| formula | system | method | remark | isotropic ⁹⁹Tc hyperfine coupling a [MHz] | axial ⁹⁹Tc hyperfine coupling b (A∥ = a + 2b) [MHz] |
|---|---|---|---|---|---|
| wurtzite ZnO | technetium substitutional on zinc, charge +2, spin 1/2, about Cs symmetry, nucleus: Tc with 5 O at 1.84 to 2.15 Å, part of the defect and with the most spin | DD-PBE0 on HSE06 geometries | transition-metal guests' couplings missed their lab check; the ground state is unsure; the orbital term is left out, and may be large | -346 | -133 |